Simulation summary

- Kr (No. 225): r2SCAN+D3(BJ) median energy of the optical transitions 13.59 eV
- Te2O3F2 (No. 2): r2SCAN+D3(BJ) median energy of the optical transitions 7.403 eV
- LiLuH4 (I41/a): r2SCAN meta-GGA median energy of the optical transitions 6.992 eV
- AlInCl6 (No. 5), uniaxial ε_[100] = +1.5%, ε⊥ = 0: rev-vdW-DF2 median energy of the optical transitions 8.853 eV, energy relative to the unstrained cell 0.518 meV/atom, uniaxial stress, positive in tension 0.766 GPa
- BiF3 (No. 194): GGA-PBEsol median energy of the optical transitions 7.465 eV
- Pb2ZrCaO6 (No. 216): GGA-PBEsol median energy of the optical transitions 5.874 eV
- AgCaSb (No. 62): MVS median energy of the optical transitions 3.339 eV
- Nb2ZrCaO8 (No. 119): SCAN+rVV10 median energy of the optical transitions 8.187 eV
- Pt2Sn2S3Se5 (No. 6), using the Ti2Pt2S3Se5 cell parameters: rev-vdW-DF2 median energy of the optical transitions 2.443 eV
- CrZn3O6 (No. 146): r2SCAN meta-GGA median energy of the optical transitions 2.499 eV
- Ag4C4N4Te3S (No. 6), +4.5% (001) biaxial strain: TASK median energy of the optical transitions 6.536 eV
- O3-NaScO2 (R-3m), +4.5% shear strain between [0001] and [1-100]: TASK median energy of the optical transitions 9.521 eV
- SbN9 (No. 148), at 2 GPa: r2SCAN+D3(BJ) median energy of the optical transitions 5.730 eV
- Ga3Y5N8 (No. 21), using the Sc5Ga3N8 cell parameters: r2SCAN meta-GGA median energy of the optical transitions 6.613 eV
- MoS2 (No. 187): rev-vdW-DF2 median energy of the optical transitions 3.885 eV
- SrSbAsO6 (P312), +1.5% shear strain between [1-100] and [0001]: HSE06+BSE median energy of the optical transitions 9.409 eV
- Pb2Zn2SSe2Te (No. 38): GGA-PBEsol median energy of the optical transitions 3.329 eV
- ZnIn2SnSb4 (Fmm2): HSEsol median energy of the optical transitions 3.082 eV
- TaCrSr2O6 (No. 124): evGW0@r2SCAN (remark: not the ground state) median energy of the optical transitions 9.383 eV
- ZnMgSSe (No. 186): Hartree-Fock median energy of the optical transitions 14.03 eV
- TiLi2Ag2S4 (No. 121), uniaxially strained by -1% along [001]: GGA-PBEsol median energy of the optical transitions 4.014 eV, energy relative to the unstrained cell 0.221 meV/atom, uniaxial stress, positive in tension -0.310 GPa
- CaSn2S3 (P-3m1), at 3 GPa: r2SCAN meta-GGA median energy of the optical transitions 3.614 eV
- Zr2TiS5Se (No. 8), -1.5% (001) biaxial strain: rev-vdW-DF2 median energy of the optical transitions 2.300 eV, energy relative to the unstrained cell 2.910 meV/atom, mean in-plane stress, positive in tension -1.352 GPa
- GaSnSiN3 (No. 9): r2SCAN meta-GGA median energy of the optical transitions 5.910 eV
- NbBiO4 (No. 15): GGA-PBEsol median energy of the optical transitions 5.845 eV
- Zn2AgCu3Si2Te8 (No. 5), -0.5% (010) biaxial strain: r2SCAN meta-GGA median energy of the optical transitions 3.788 eV, energy relative to the unstrained cell 0.306 meV/atom, mean in-plane stress, positive in tension -0.332 GPa
- Al2In4Sb3As3 (No. 115): TASK median energy of the optical transitions 4.456 eV
- rock-salt GeTe: r2SCAN meta-GGA median energy of the optical transitions 1.233 eV
- Ga2CuPSe2 (No. 119): GGA-PBEsol median energy of the optical transitions 3.841 eV
- ScLiK2Br6 (No. 124): HSE06 hybrid DFT median energy of the optical transitions 9.434 eV
- AgH4WNSe4 (No. 82), using the AgH4WNS4 cell parameters: TASK median energy of the optical transitions 4.384 eV
- GeCO4 (No. 82): G0W0+BSE median energy of the optical transitions 12.55 eV